Simulation summary

## monoclinic GeSn2N4 in P2_1/m, strained +5.4% in shear between [100] and [010]
r²SCAN+D3(BJ) results
theoretical band gap: 1.1 eV